Calculated properties

| Crystal | Space group | Method | Remark | E_f [eV/atom] |
|---|---|---|---|---|
| Cr₁₆MoNb₄V₃ | P4̄3m, No. 215 | r²SCAN | doubtful: the reference from which the result counts may be unsound | 0.21 |
| Al₄MgY | Immm, No. 71 | GGA-PBEsol | - | -0.27 |
| AlO₃Si | P3̄1m, No. 162 | rev-vdW-DF2 | doubtful: it includes the strain energy of another functional's geometry | -2.89 |
| Cl₆K₂NaY | R3̄, No. 148 | WC | - | -2.15 |
| Cd4ZnSTe2Se2 | C2 | r²SCAN | - | -0.67 |
| CGaTiZr₂ | Cmcm, No. 63 | AM05 | doubtful: it includes the strain energy of another functional's geometry | -0.68 |
| Cl₆LiTiTl₂ | P3̄m1, No. 164 | PET-OMat-S (machine-learned potential) | - | -1.59 |
| Sc2Fe4SiGeC2 | Amm2 | rev-vdW-DF2 | doubtful: it includes the strain energy of another functional's geometry | -0.49 |